DFT results

[HSE] AlB2P2As(100) surface (#119), thickness t = 3.4 Å (remark: doubtful: it includes the strain energy of another functional's geometry): surface energy γ = 0.78 J/m²
[HSE] RbKMnF6(110) surface (#216), thickness t = 5.9 Å: surface energy γ = 0.14 J/m²
[r²SCAN+rVV10] Ta3V (Fm-3m), (110) surface, 9.1 Å film (remark: doubtful: it includes the strain energy of another functional's geometry): surface energy γ = 2.74 J/m²
[WC] Ag2SO3 (P21/c), (001) surface, 9.4 Å film (remark: doubtful: it includes the strain energy of another functional's geometry): surface energy γ = 0.34 J/m²
[PET-OMAD-S (machine-learned potential)] NbRhAl2(110) surface (#123), thickness t = 6.2 Å: surface energy γ = 1.90 J/m²
[GGA-PBEsol] SrRh2Ga2(100) surface (#129), thickness t = 4.3 Å: surface energy γ = 1.15 J/m²
[HSE] BaSr2RhO5(100) surface (#71), thickness t = 3.8 Å (remark: doubtful: it includes the strain energy of another functional's geometry): surface energy γ = 0.68 J/m²
[r²SCAN+D3(BJ)] CaPd2PAs(100) surface (#107), thickness t = 4.2 Å: surface energy γ = 1.18 J/m²
[r²SCAN+SOC] CaLa2P(11-20) surface (#166), thickness t = 6.0 Å: surface energy γ = 0.80 J/m²
[r²SCAN] NiTa2O6(100) surface (#136), thickness t = 4.7 Å: surface energy γ = 1.29 J/m²
[HSE] Bi2O2Se(100) surface (#15), thickness t = 12.4 Å: surface energy γ = 0.12 J/m²
[GGA-PBEsol] SrNiCuSi(11-20) surface (#160), thickness t = 6.1 Å: surface energy γ = 1.30 J/m²